DFT results

Formula & System & Functional & Remark & E_des(etch product) [eV] \\
\hline
amorphous Al2O3 (7.2 F nm⁻²) & reaction Al(CO)* + 3 F* → Al vacancy + AlF3(CO)(g) at a top Al atom (originally bonded to 2 O and 2 F), surface area of 1.11 nm² per cell & RPBE//r2SCAN+rVV10 & not checked against measurements; a state may be metastable; one patch of a glass that a learned potential made; the surface is metastable, as it has a lower form & 0.85 \\
β-ZrF4 (100) facet & reaction Zr(hfac)3* + F* → Zr vacancy + ZrF(hfac)3(g) at a top Zr atom (originally bonded to 6 F), surface area of 1.54 nm² per cell & rev-vdW-DF2//r2SCAN+rVV10 & not checked against measurements; a state may be metastable; crowded by its periodic images & 1.71 \\
(01-12) surface of α-AlF3 at its pentacoordinate site & reaction Al(SCH3)2* + F* → Al vacancy + AlF(SCH3)2(g) at a top Al atom (originally bonded to 5 F), surface area of 1.92 nm² per cell & rev-vdW-DF2//r2SCAN+rVV10 & not checked against measurements; a state may be metastable & 4.44 \\
amorphous ZrF4 & reaction ZrCl4* → Zr vacancy + ZrCl4(g) at a top Zr atom (originally bonded to 6 F), 1.39 nm² cell & rev-vdW-DF2//r2SCAN+rVV10 & not checked against measurements; a state may be metastable; one site of one small amorphous model & 0.99 \\
ZnF2(110) & reaction ZnH2* → Zn vacancy + ZnH2(g) at a top Zn atom (originally bonded to 5 F), 1.65 nm² cell & rev-vdW-DF2//r2SCAN+rVV10 & not checked against measurements; a state may be metastable & 1.68 \\
MgF2 surface with (110) orientation & reaction MgI* + F* → Mg vacancy + MgFI(g) at a top Mg atom (originally bonded to 5 F), surface area of 1.58 nm² per cell & ωB97M-V//r2SCAN+rVV10 & not checked against measurements & 5.18 \\
fluorinated anatase TiO2(101), with 10.3 F per nm² & reaction TiCl3* + F* → Ti vacancy + TiFCl3(g) at a top Ti atom (originally bonded to 4 O and 2 F), surface area of 1.16 nm² per cell & ωB97M-V//r2SCAN+rVV10 & not checked against measurements; a state may be metastable & 2.19 \\
HfF4 surface with (100) orientation & reaction Hf(NMe2)* + 3 F* → Hf vacancy + HfF3(NMe2)(g) at a top Hf atom (originally bonded to 6 F), surface area of 1.52 nm² per cell & ωB97M-V//r2SCAN+rVV10 & not checked against measurements & 4.09 \\